Q: What does vdW-DF2 give for rock salt CsF?
A: The harmonic mean of the directional hole effective masses is 2.117 m0.

Q: What does r2SCAN give for Na2AgBi (space group Cmcm)?
A: The average electron effective mass is 0.18 m0.

Q: What does SevenNet-0 (machine-learned potential) give for Fe2IrZn (space group P4/mmm) (remark: without LO-TO splitting)?
A: The highest Γ-point phonon frequency is 202 cm⁻¹.

Q: What does HSE06 give for rhombohedral La2Au (space group R-3m, No. 166)?
A: The mean density of states in a window of roughly ±0.2 eV centred on E_F is 1.346 states/eV per atom and the mean Fermi speed is 2.936 10⁵ m/s.

Q: What does HSE06 give for cubic KBaSb (space group F-43m, No. 216)?
A: The lowest q = 0 optical phonon frequency ν_opt (minus sign if imaginary) is 92.11 cm⁻¹.

Task: estimate the PBEsol result for trigonal Pd2GaAl2 (space group P-3m1, No. 164).
Answer: calculated E_g 0.00 eV

Task: estimate the r2SCAN result for cubic ordered Mg0.75Cd0.25Te (space group P-43m, No. 215) (-1.5% [111] uniaxial strain, lateral dimensions fixed).
Answer: total energy per atom referenced to zero strain 1.629 meV atom⁻¹ and uniaxial stress (tension positive) -0.973 GPa

Task: estimate the SCAN result for HgPbTeSe (space group Pmm2).
Answer: mean density of states in a window of roughly ±0.4 eV centred on E_F 0.160 states/eV per atom

Q: What does optB88-vdW give for orthorhombic Cd2HgZnS4 (space group Pmm2, No. 25) (remark: doubtful)?
A: The harmonic mean of the directional hole effective masses is 0.239 m0.

Q: What does vdW-DF-cx give for tetragonal Au3Sb (space group I4/mmm, No. 139)?
A: The formation energy per atom is 0.05 eV/atom.

Q: What does r2SCAN give for ScPtCd (space group I4mm) (on the lattice of ScPtAu)?
A: The ρλ figure of merit for basal-plane transport is 15.26 10⁻¹⁶ Ω m² and the ρλ product along [001] is 42.01 10⁻¹⁶ Ω m².

Q: What does PBEsol give for orthorhombic Ti2S3 (space group Immm, No. 71)?
A: The volume per atom is 16.6 Å³/atom.

Task: estimate the r2SCAN result for Li2LaGaO4 (space group I-42m).
Answer: static dielectric constant ε_0 14.1

Q: What does HSEsol give for InP (strained +3.6% in shear between [001] and [110])?
A: The lowest q = 0 optical phonon frequency ν_opt (minus sign if imaginary) is 305.4 cm⁻¹.

Task: estimate the HSE06 result for Mo3WO6 (space group R3).
Answer: polycrystalline transverse sound velocity 4.545 km s⁻¹ and elastic Debye temperature θ_D 690.5 K

Q: What does r2SCAN give for tetragonal Ca2AuAl7 (space group P4mm, No. 99)?
A: The calculated density is 3.785 g cm⁻³, the average nearest-neighbour interatomic distance is 2.713 Å, the lattice parameter a is 4.215 Å, the cell parameter along the c axis is 11.51 Å and the mean Au-site bond distance (CN = 5) is 2.584 Å.

Q: What does HSE06 give for monoclinic Ba3In2As3P (space group C2, No. 5) (under 1 GPa)?
A: The calculated E_g is 1.54 eV.

Task: estimate the HSE06 result for tetragonal Hf2Mo2C3 (space group I4/mmm, No. 139).
Answer: calculated E_g 0.00 eV

Q: What does MVS give for cubic AgBC4N4 (space group P-43m, No. 215) (under uniaxial strain of +0.75% in the [111] direction)?
A: The calculated E_g is 4.65 eV.

Task: estimate the HSE06 result for tetragonal MgNiP (space group P4/nmm, No. 129).
Answer: mean density of states in a window of roughly ±0.2 eV centred on E_F 0.357 states/eV per atom, arithmetic mean of the Voigt and Reuss shear moduli 58.86 GPa, VRH-averaged elastic modulus E 151.1 GPa, elastic modulus C11 190.3 GPa, elastic modulus C12 64.38 GPa and elastic modulus C13 82.58 GPa

Q: What does r2SCAN give for trigonal Cd4Hg2STe5 (space group P3m1, No. 156) ((0001) plane strained biaxially by +2%)?
A: The total energy per atom referenced to zero strain is 5.585 meV atom⁻¹ and the direction-averaged in-plane stress σ_ip (positive for tension) is 1.346 GPa.

Q: What does HSE06 give for orthorhombic In3AlAs2Sb2 (space group Pmm2, No. 25)?
A: The calculated E_g is 0.40 eV.

Q: What does SCAN give for orthorhombic ordered AlP0.25As0.75 (space group Amm2, No. 38)?
A: The harmonic mean of the directional hole effective masses is 0.280 m0.

Q: What does HSE06 give for monoclinic AuAl2S3I (space group Cm, No. 8)?
A: The calculated E_g^dir is 2.431 eV.

Q: What does PBEsol+DMFT give for tetragonal Y2CoPtC (space group P4/mmm, No. 123)?
A: The long-time d-shell moment in the paramagnet (maximum over sites) is 0.240 μB, the largest instantaneous d-electron local moment is 1.488 μB and the m*/m_band is 1.232.

Task: estimate the MACE-MPA-0 (machine-learned potential) result for tetragonal NbPd2Al (space group P4/mmm, No. 123).
Answer: volume per atom 15.2 Å³/atom

Task: estimate the r2SCAN result for Zr8Pd (space group I4/mmm) (remark: without LO-TO splitting).
Answer: highest Γ-point phonon frequency 188 cm⁻¹

Q: What does HSE06 give for orthorhombic Cs4AuBr3 (space group Cmmm, No. 65) (remark: without LO-TO splitting)?
A: The highest Γ-point phonon frequency is 77 cm⁻¹.

Q: What does HSE06 give for rhombohedral AgCu2Sn4 (space group R-3m, No. 166)?
A: The lowest q = 0 optical phonon frequency ν_opt (minus sign if imaginary) is 53.25 cm⁻¹.

Task: estimate the r2SCAN result for orthorhombic Hf2WPd (space group Cmmm, No. 65).
Answer: lattice parameter a 4.689 Å, b lattice parameter 4.693 Å, cell parameter along the c axis 6.599 Å, calculated density 14.80 g cm⁻³, average nearest-neighbour interatomic distance 2.853 Å and average bond length from Pd to its 8 closest atoms 2.895 Å

Task: estimate the PBEsol result for orthorhombic Y2Mn2FeCoGe4 (space group C222, No. 21).
Answer: volume per atom 15.8 Å³/atom

Task: estimate the r2SCAN result for orthorhombic Pb2Sn2S3Te (space group Pmmm, No. 47).
Answer: formation energy per atom -0.47 eV/atom